Fe₃Ni₃Pt₂ (space group Pmmm), +0.5% biaxial strain in the (010) plane / DFT-PBEsol / density of states within about 0.2 eV of the Fermi level: 0.712 states/eV per atom / spin polarisation near the Fermi level: -43.34 % / largest spin moment on one atom: 2.856 μB / energy relative to the unstrained cell: 0.557 meV/atom / mean in-plane stress, positive in tension: 1.473 GPa
rocksalt ILi / PBE+D3(BJ) / calculated smallest direct gap: 4.596 eV; vs observed: band gap 6.1 eV (NaCl structure)